Within r2SCAN+rVV10, ordered Mg0.5Cd0.5Se0.5S0.5 (R3m, No. 160) is found to have an rms atomic displacement of magnesium per Cartesian direction at 0 K of 0.061 Å, an rms atomic displacement of cadmium per Cartesian direction at 0 K of 0.047 Å, an rms atomic displacement of selenium per Cartesian direction at 0 K of 0.046 Å and an rms atomic displacement of sulfur per Cartesian direction at 0 K of 0.055 Å.
Within r2SCAN, PtMgTeO6 (P-31c, No. 163) is found to have an rms atomic displacement of magnesium per Cartesian direction at 0 K of 0.053 Å, an rms atomic displacement of platinum per Cartesian direction at 0 K of 0.025 Å, an rms atomic displacement of tellurium per Cartesian direction at 0 K of 0.028 Å and an rms atomic displacement of oxygen per Cartesian direction at 0 K of 0.051 Å.
Within r2SCAN, AlBaGeH (P3m1, No. 156) is found to have an rms atomic displacement of barium per Cartesian direction at 0 K of 0.039 Å, an rms atomic displacement of aluminum per Cartesian direction at 0 K of 0.053 Å, an rms atomic displacement of germanium per Cartesian direction at 0 K of 0.044 Å and an rms atomic displacement of hydrogen per Cartesian direction at 0 K of 0.134 Å.
Within r2SCAN+U, ScFe2BiO6 (R3, No. 146) is found to have an rms atomic displacement of bismuth per Cartesian direction at 0 K of 0.032 Å, an rms atomic displacement of iron per Cartesian direction at 0 K of 0.039 Å, an rms atomic displacement of scandium per Cartesian direction at 0 K of 0.042 Å and an rms atomic displacement of oxygen per Cartesian direction at 0 K of 0.056 Å.